Simulation summary

When a Ta substitutional on Nb (Ta_{Nb}) in a sheet of NbWS4 (1 in 6) is calculated with DFT (PBE), the mean density of states in a window of roughly ±0.4 eV centred on E_F is 0.425 states/eV per atom.

We ran r2SCAN meta-GGA on an In substitutional on Si (In_{Si}) (next to 1 Nb, 9 Si, 1 Ta and 3 W) in TaNbWSi6 (space group P2, No. 3) (1 in 24) and found that its mean density of states in a window of roughly ±0.4 eV centred on E_F is 0.286 states/eV per atom.

We ran r²SCAN+rVV10 on Bi substituting for S in TaWSSe3 (space group P3m1) (1 in 4) and found that its mean density of states in a window of roughly ±0.4 eV centred on E_F is 0.318 states/eV per atom.

We ran PBE+D3(BJ) on TiMoSe4 (space group P-6m2, No. 187) and found that its mean density of states in a window of roughly ±0.4 eV centred on E_F is 0.299 states/eV per atom.

When Zn substituting for Pd in PdCu3 (space group R-3m) (under -1% of biaxial strain in the (111) plane, 11.1% Zn) is calculated with vdW-DF2, the mean density of states in a window of roughly ±0.4 eV centred on E_F is 0.282 states/eV per atom.

When a W substitutional on Nb (W_{Nb}) (site 1 of 2) in Nb4TiN5 (space group I4/mmm, No. 139) (1 in 20) is calculated with DFT (PBE), the mean density of states in a window of roughly ±0.4 eV centred on E_F is 0.460 states/eV per atom.

When a B substitutional on C (B_{C}) (site 3 of 5) in TaSi4C5 (space group P3m1, No. 156) (1 in 20) is calculated with r2SCAN meta-GGA, the mean density of states in a window of roughly ±0.4 eV centred on E_F is 0.168 states/eV per atom.

When a Ga substitutional on Co (Ga_{Co}) in Fe2CoNi (space group P4/mmm, No. 123) (12.5% Ga) is calculated with DFT (PBE), the mean density of states in a window of roughly ±0.4 eV centred on E_F is 0.945 states/eV per atom, the spin polarization P close to the Fermi level is -36.51 %, the net spin magnetic moment per cell is 55.5 Bohr magnetons and the largest on-site spin moment is 2.512 Bohr magnetons.

When a neutral interstitial O atom (O_{i}) in W3GeSi5 (space group Cm, No. 8) (27-atom cell) is calculated with DFT (PBE), the mean density of states in a window of roughly ±0.4 eV centred on E_F is 0.197 states/eV per atom.

We ran DFT (PBEsol) on a neutral Ga vacancy (V_{Ga}) (site 6 of 6) in Ga6N5As (space group P3m1, No. 156) (36-atom cell) and found that its mean density of states in a window of roughly ±0.4 eV centred on E_F is 0.071 states/eV per atom.

When La2Zn6SnGe2 (space group Amm2) is calculated with vdW-DF2, the mean density of states in a window of roughly ±0.4 eV centred on E_F is 0.309 states/eV per atom and the ΔH_mix relative to La2Zn6Ge3 (P-62m) and La2Zn6Sn3 (P-62m) is 7.283 meV/atom.

When a neutral Ta vacancy (V_{Ta}) in HfTa2C3 (space group P-3m1, No. 164) (24-atom cell) is calculated with DFT-LDA, the mean density of states in a window of roughly ±0.4 eV centred on E_F is 0.256 states/eV per atom.